Computed values

According to r²SCAN, InGaZnO4 (R3m) with Ta on 11.1% of the Zn sites (1.4×10²¹ cm⁻³) (crystal with Ga and Zn in separate layers, periodic array of neutral dopants, at the undoped r2SCAN lattice, second-lowest competing form, site symmetry m) (remark: not checked against measurements) has an energy relative to the preferred form with site symmetry m of 0.09 eV, an avg. NN bond length at the Ta atom of 1.961 Å, a minimum nearest-neighbour distance of Ta of 1.882 Å, a maximum Ta–ligand bond length of 2.264 Å and an off-site displacement of the tantalum atom of 0.03 Å.